[a study of an altermagnet's splitting in HSE06 (with r²SCAN+U's k-mesh correction)] orthorhombic CuGaVO5 in Pnma (remark: from a coarse k-mesh): average altermagnetic spin splitting (HSE06) = 0.010 eV
[HSE06] orthorhombic LaFe2SbO6 in Cmc21: average altermagnetic spin splitting (HSE06) = 0.017 eV